DFT results

amorphous Ga-Zn-O with Ga:Zn = 1:1, O atom (neighbours Ga at 1.93 Å (which has 3 O), Zn at 1.96 Å (3 O), Zn at 2.01 Å (4 O), Zn at 2.18 Å (6 O); 2.59 Å from the defect) at an O vacancy holding one H (charge 0; as H on metal; the missing O was bonded to 2 Ga and 2 Zn; nearest metals Ga at 1.8 Å, Ga at 1.8 Å, Zn at 2.3 Å, Zn at 2.3 Å and Zn at 3.5 Å); r2SCAN (remark: a learned potential made the glass; this form is never the stable one in HSE06); net s spin on the atom (in its PAW sphere): 0.008 electrons; net p spin on the atom (in its PAW sphere): 0.059 electrons
monoclinic ZrO2 (P21/c), substitutional F impurity at the O site, Wyckoff position 4e, coordinated by 3 Zr and 1 O at an average distance of 2.21 Å; r2SCAN with HSE06 band edges + a polaron self-interaction correction (remark: the host's gap may be too narrow; this method missed its lab check); transition level above valence band (+1/0): 4.80 eV; transition level below conduction band (+1/0): 0.40 eV
Ga in place of one W atom 2.2 Å below the W(110) surface; r2SCAN+rVV10 on rescaled rev-vdW-DF2 geometries (remark: the same calculation in rev-vdW-DF2 missed its lab check on pure metals); substitution energy (Ga taken from gaseous GaH3 minus 3/2 H2, W returned to solid W): -0.65 eV; segregation energy (from the like site 4.4 Å deep, negative if this site is favored): 0.16 eV
β-Ga2O3, O vacancy defect paired with the H interstitial, at the O site with 3 Ga neighbors (average distance 1.91 Å), spin moment 0 μB in the +3 charge state and 1 μB in the +2 charge state, with the +3 charge state in a metastable structure; HSE06 (remark: it has rearranged away from the named sites; one charge is never the lowest (negative U); the pair isn't bound at some charges; one vibration describes it poorly; the host also self-traps holes; such barriers missed their lab check, and real ones can be far lower); classical capture barrier from the configuration-coordinate curves (hole capture at charge +2): 0.08 eV
reaction Al(CH3CH(CH2)CH3)3* → Al(CH3CH(CH2)CH3)2* + CH3CH(CH2)CH3* on Al-terminated θ-CuAl2(001) precovered with 1.6 acac per nm², 1.83 nm² cell, acac: acetylacetonate; harmonic transition-state theory on rev-vdW-DF2 (remark: this method missed its lab check on clean surfaces' barriers; only an estimate, as no saddle converged; may be too fast, as any rise to the separated fragments isn't counted); log10 of the forward rate constant in s⁻¹ (200 °C): 9.0; log10 of the forward rate constant in s⁻¹ (300 °C): 9.6; log10 of the forward rate constant in s⁻¹ (400 °C): 10.1; log10 of the reaction probability per collision from the gas (300 °C, if the layer doesn't block it): -3.0
bare Cu(111), reaction [C5H7O2]* + Hf(NMe2)4 → NMe2* + [C5H7O2]Hf(NMe2)3* (Hf(NMe2)4 = tetrakis(dimethylamido)hafnium) at a full inhibitor layer of acetylacetone (enol) (bound by Hacac → C5H7O2* + ½ H2; 2.7 per nm²), 1.48 nm² cell, gas at 10 Pa; transition-state theory on rev-vdW-DF2//r2SCAN+rVV10 (remark: not checked against measurements; a product has no bond to the surface, and might desorb; an unconfirmed saddle; includes a rearrangement of the surface; the product can fall back, so it assumes a further step that takes 1 s; with estimated vibrations); log10 of the net rate per site in s⁻¹, ignoring competing reactions (150 °C): -2.7; log10 of the net rate per site in s⁻¹, ignoring competing reactions (250 °C): -4.2; log10 of the net rate per site in s⁻¹, ignoring competing reactions (350 °C): -6.4
non-crystalline SiO2 with 4.1 surface OH groups per square nanometer, reaction Mo(CO)6 → Mo(CO)5* + CO at a full inhibitor layer of 1,2,4-triazole (bound by triazole + OH* → C2H2N3* + H2O; 3.4 per nm²), 1.45 nm² supercell; r2SCAN+rVV10 (remark: one patch of a glass that a learned potential made; the slab has a lower form); Bader charge of the reacting O atom at the transition state: -1.67 e; Bader charge of the reacting Mo atom at the transition state: 1.38 e; Bader charge of the reacting C atom at the transition state: 1.20 e
a-InGaZnO4, O atom (bonded to 1 In, 1 Ga and 1 Zn; 3.08 Å from the defect) at an O vacancy holding one H (charge -1; as H on metal; the missing O was bonded to 2 In, 1 Ga and 1 Zn; nearest metals In at 1.6 Å, In at 2.0 Å, Zn at 2.2 Å, Ga at 3.3 Å and Ga at 3.4 Å); LAK on r2SCAN geometries (remark: such values missed their lab check; a learned potential made the glass; metals trap two of the electrons, and in HSE06 such forms are almost never as stable as charge +1); quadrupole coupling C_Q of ¹⁷O: 4.41 MHz
Al-doped tetragonal (P42/nmc) ZrO2 with Al on 6.25% of cation sites and compensating vacancies on 1.56% of O sites, film constrained in plane to the (111) net of the polar phase, biaxially strained by -2%, own lowest-energy orientation, alloy modeled by one Zr30Al2O63 SQS; r2SCAN+rVV10; mean Bader charge of Al: 2.59 e; mean Bader charge of Zr: 2.69 e; mean Bader charge of O: -1.36 e
Si–F bond-breaking reaction of Si(OH)2F-F with water in the aqueous phase, 3 additional explicit water molecules, pure water, associative pathway, not the lowest one found; r2SCAN-D4/SMD//B3LYP-D4 (remark: this method missed its lab check); Gibbs energy barrier at 25 °C (largest rise from the reactants or any minimum reached first): 42.7 kJ/mol
regular As-As bond with added 2 H near the interface of Al2O3 on As-terminated In0.5Ga0.5As(001), 1.2 Å into the In0.5Ga0.5As from its upper (001) interface with Al2O3, arsenic-terminated (interface 1); HSE06 (remark: one site in one model; includes a wider rearrangement of the stack; not checked against measurements); binding energy (positive if bound) relative to 2 separate atoms of interstitial H 9.1 Å into the In0.5Ga0.5As (Fermi level at the VBM of In0.5Ga0.5As): 1.72 eV; binding energy (positive if bound) relative to 2 separate atoms of interstitial H 9.1 Å into the In0.5Ga0.5As (Fermi level at mid-gap of In0.5Ga0.5As): 1.72 eV
α-Ge, vacancy, at the measured lattice, charge -1, spin 1/2, about Cs symmetry, nucleus: Ge with 4 Ge at 2.46 to 2.53 Å, 5.75 Å from the atom with the most spin; DD-PBE0 on HSE06 geometries (remark: probably depends on the cell's size; sensitive to the k-mesh; the isotropic part lacks core polarization); isotropic ⁷³Ge hyperfine coupling a: -11.9 MHz; axial ⁷³Ge hyperfine coupling b (A∥ = a + 2b): -1.59 MHz